r2SCAN+rVV10 gives Ba4NI2Cl3 (C2, No. 5) a D_calc of 4.18 g/cm3 and an atomisation energy per atom of 4.23 eV atom⁻¹.

DFT (PBE) gives Na2WS4 (P-421c, No. 114) a D_calc of 2.90 g/cm3, an energy above the lowest-energy combination of other phases of -15 meV/atom and an atomisation energy per atom of 4.11 eV atom⁻¹.